Simulation summary

formula	space group	system	method	calculated smallest direct gap [eV]
AlPO$_{4}$ (aluminium orthophosphate)	P2$_{1}$	(010) biaxial strain, ε = -3%	DFT (LDA)	5.899